DFT results

Task: estimate the PBEsol with a finer k-mesh on r2SCAN+rVV10 geometries result for a ferroelectric o-phase (Pca21) Hf₀.₅Zr₀.₅O₂ (001) layer between two grounded O-terminated IrO₂ (100) contacts (8 cation planes thick, ordered alloy, rutile IrO2 strained to fit the film, abrupt single-domain model, polarization counted from cubic fluorite, with 1 O added for each outermost cation at its top interface, polarized away from the top interface) (remark: not checked against measurements; the film became distorted at an interface; the reference film became distorted at an interface; includes any change in the interface's reconstruction).
Answer: formation energy of the O-rich interface from the stoichiometric one, referenced to O₂ at 0 K without correction 0.54 eV per O added